Simulation summary

Formula & Symmetry & Case & Method & Work function [eV] \\
\hline
Nb2PdTe6 & C2/m & nanosheet, 1-layer slab & mTASK & 4.48 \\
ZrTa2C & Cmmm & (100) surface, 7.2 Å film & PBEsol & 4.41 \\
Al2BaGe2(100) slab & I4/mmm & film 6.4 angstroms in thickness & PBEsol & 3.86 \\
Fe2Si(11-20) slab & P-3m1 & film 3.9 angstroms in thickness & SOGGA & 4.75 \\
Ta2WCu & P4/mmm & (110) surface, 11.5 Å film & PBEsol & 4.89 \\
SnMgP & - & (10-11)-cut slab, ~8 Å thick, indexed on the ordered crystal's axes, outermost Sn replaced by Pb & LDA & 4.19 \\
ScPd & Cmcm & (110) surface, 9.4 Å film & HSEsol & 2.76 \\
Rh3NiGa2 & P4/mmm & (110) surface, 4.2 Å film & HSE06 & 4.65 \\